Simulation summary

tetragonal Ba2HfZrO6 (space group P4/mmm), -1.5% uniaxial strain along [110]
functional: DFT-PBEsol
lowest zone-center optical phonon frequency (negative if imaginary): 76.44 1/cm
average ε_∞: 4.833
directionally averaged long-wavelength refractive index: 2.198